Computed values

r²SCAN ΔSCF on r²SCAN+rVV10 geometries gives a surface O atom (bonded to H and Zn, and to In of the adsorbate; donating an H bond to O; 0.5 Å above the adsorbate-free surface's top heavy atom) beside the adsorbed product of the step O-InMe(dmp)* + H2O → O-In(OH)(dmp)* + CH4 (earlier: InMe2(dmp) binds at O-H and loses Me as CH4; dmp = 3-dimethylaminopropyl) on hydroxylated wurtzite ZnO(0001) surface with 5.6 OH per nm² in bridge sites (adsorbed at an areal density of 0.92/nm²) (remark: its lab check passed, but had no case like this; the slab has an unscreened polarization field; the product may have lower forms) a final-state (screening) part of the O 1s shift (relative to the substrate's own line) of 0.88 eV.
r²SCAN ΔSCF on r²SCAN+rVV10 geometries gives an O atom (in C9H17N2O3Zr; bonded to 2 O) of the adsorbed product of the step O-Zr(C5H5)(NMe2)2* + O3 → O-Zr(C5H5)(NMe2)(NMeCH2-OOOH)* (earlier: ZrCp(NMe2)3 binds at O-H and loses NMe2 as HNMe2) on (101)-oriented α-cristobalite SiO2 with a single-silanol surface concentration of 4.9 × 10¹⁴ cm⁻² (adsorbed at an areal density of 0.61/nm²) (remark: its lab check passed, but had no case like this; the product may have lower forms; less sure, as electrons probably drifted into a level that the hole pulls down) a final-state (screening) part of the O 1s shift (relative to the substrate's own line) of -0.47 eV.